According to B3LYP-D4/C-PCM with no outer waters, [Fe(C₆H₉N₃O₂)(OH)(H₂O)₃]²⁺(aq) (octahedral, sextet, ligand bound by 1 carboxyl O and 1 ring N, protonated at amine N and ring N; ligand, in any protonation state: L-histidinate) has a distance from the Fe center to the coordinated carboxyl oxygen of 2.041 Å, a Fe–N(ring) distance of 2.104 Å, a Fe–OH distance of 1.844 Å, a distance from Fe to the nearest coordinated water oxygen of 2.122 Å and a length of the longest iron–water bond of 2.151 Å.